Computed values

[HSE06 hybrid DFT] O vacancy in TiN(001)/a-Al2O3/TiN(001), 2.0 Å from the electrode's outer plane at interface 2, at a site bonded to 2 Al + 1 Ti, 8.6×10¹³ per cm² (remark: one site in one model; not checked against measurements): scavenging energy to move this site's O into the electrode (negative if favourable) (on an inner site of the electrode's N, which is pushed towards the interface or into it) = 5.54 eV